When tetragonal AlInB2N4 (space group I-42m) is calculated with r²SCAN, the shear modulus (Hill average) is 146.3 GPa, the Young's modulus (Hill average) is 366.1 GPa, the elastic constant C11 is 367.8 GPa, the elastic constant C12 is 174.3 GPa and the elastic constant C13 is 166.9 GPa.

We ran MACE-MPA-0 (machine-learned potential) on orthorhombic Pd5Re3 (space group Cmmm) and found that its shear modulus (Hill average) is 106.2 GPa, its Young's modulus (Hill average) is 276.4 GPa, its highest zone-centre vibration of the computed cell is 203.8 cm⁻¹, its Poisson's ratio (Hill average) is 0.301, its longitudinal speed of sound in a polycrystal is 4.986 km/s and its transverse speed of sound in a polycrystal is 2.659 km/s.

When tetragonal AlZn2Zr5 (space group I4/mmm) is calculated with PET-MAD-S 1.6 (machine-learned potential), the shear modulus (Hill average) is 38.67 GPa, the Young's modulus (Hill average) is 100.2 GPa, the elastic constant C11 is 111.6 GPa, the elastic constant C12 is 66.09 GPa, the elastic constant C13 is 64.21 GPa and the elastic constant C33 is 123.3 GPa.

When orthorhombic Pt2La3Ge2 (space group Immm) is calculated with PET-OMat-S (machine-learned potential), the shear modulus (Hill average) is 17.89 GPa, the Young's modulus (Hill average) is 49.44 GPa, the Poisson's ratio (Hill average) is 0.382, the longitudinal speed of sound in a polycrystal is 3.253 km/s, the transverse speed of sound in a polycrystal is 1.423 km/s and the elastic Debye temperature is 162.4 K.

When tetragonal PbCu2Hf2SiAs2 (space group P-4m2) (lattice fixed to that of Hf2Cu2GeSiAs2) is calculated with PET-OMat-S (machine-learned potential), the shear modulus (Hill average) is 66.53 GPa, the Young's modulus (Hill average) is 175.5 GPa, the elastic constant C11 is 266.7 GPa, the elastic constant C12 is 151.7 GPa, the elastic constant C13 is 108.1 GPa and the elastic constant C33 is 211.0 GPa.

When Fe2InSi (space group P4/mmm) is calculated with MACE-MPA-0 (machine-learned potential), the shear modulus (Hill average) is 50.66 GPa, the Young's modulus (Hill average) is 129.7 GPa, the elastic constant C11 is 156.0 GPa, the elastic constant C12 is 59.62 GPa, the elastic constant C13 is 78.78 GPa and the elastic constant C33 is 138.0 GPa.

When Cr3NbHf2N6 (space group P3m1) is calculated with PET-OMat-S (machine-learned potential), the shear modulus (Hill average) is 117.6 GPa, the Young's modulus (Hill average) is 297.5 GPa, the elastic constant C11 is 383.0 GPa, the elastic constant C12 is 126.7 GPa, the elastic constant C13 is 149.0 GPa and the elastic constant C33 is 290.1 GPa.

We ran EAM (force field) on Ta3W2Mo4 (space group P-3m1) and found that its shear modulus (Hill average) is 107.7 GPa, its Young's modulus (Hill average) is 282.0 GPa, its elastic constant C11 is 393.9 GPa, its elastic constant C12 is 176.7 GPa, its elastic constant C13 is 170.4 GPa and its elastic constant C33 is 396.5 GPa.

When Fe5RhPt2 (space group P3m1) is calculated with MACE-MPA-0 (machine-learned potential), the shear modulus (Hill average) is 39.66 GPa, the Young's modulus (Hill average) is 109.8 GPa, the elastic constant C11 is 228.5 GPa, the elastic constant C12 is 156.6 GPa, the elastic constant C13 is 98.43 GPa and the elastic constant C33 is 259.3 GPa.

We ran MACE-MPA-0 (machine-learned potential) on tetragonal NbV8 (space group I4/mmm) and found that its shear modulus (Hill average) is 19.16 GPa, its Young's modulus (Hill average) is 55.37 GPa, its elastic constant C11 is 253.8 GPa, its elastic constant C12 is 122.6 GPa, its elastic constant C13 is 126.8 GPa and its elastic constant C33 is 251.8 GPa.

We ran GGA-PBEsol on tetragonal GaCd2CuTe4 (space group I-42m) and found that its shear modulus (Hill average) is 19.03 GPa, its Young's modulus (Hill average) is 50.50 GPa, its elastic constant C11 is 63.69 GPa, its elastic constant C12 is 40.15 GPa and its elastic constant C13 is 40.86 GPa.

We ran r2SCAN+rVV10 on monoclinic ZrHfS2Se2 (space group Cm) and found that its shear modulus (Hill average) is 25.07 GPa, its Young's modulus (Hill average) is 61.12 GPa and its Poisson's ratio (Hill average) is 0.219.

We ran PET-OMat-S (machine-learned potential) on hexagonal GaAgSc (space group P-62m) and found that its shear modulus (Hill average) is 39.68 GPa, its Young's modulus (Hill average) is 102.7 GPa, its elastic constant C11 is 142.3 GPa, its elastic constant C12 is 55.18 GPa, its elastic constant C13 is 66.90 GPa and its elastic constant C33 is 93.98 GPa.

When hexagonal CrMoV2N4 (space group P-6m2) is calculated with MACE-MPA-0 (machine-learned potential), the shear modulus (Hill average) is 117.8 GPa, the Young's modulus (Hill average) is 310.2 GPa, the elastic constant C11 is 437.5 GPa, the elastic constant C12 is 188.9 GPa, the elastic constant C13 is 198.5 GPa and the elastic constant C33 is 486.1 GPa.

When orthorhombic Sn3CoAgAu7 (space group Imm2) is calculated with PET-OMat-S (machine-learned potential), the shear modulus (Hill average) is 6.65 GPa, the Young's modulus (Hill average) is 19.50 GPa, the Poisson's ratio (Hill average) is 0.466, the longitudinal speed of sound in a polycrystal is 2.713 km/s, the transverse speed of sound in a polycrystal is 0.689 km/s and the elastic Debye temperature is 88.12 K.

When SbI2 (space group C2/m) is calculated with rev-vdW-DF2, the shear modulus (Hill average) is 6.33 GPa, the Young's modulus (Hill average) is 16.58 GPa and the Poisson's ratio (Hill average) is 0.309.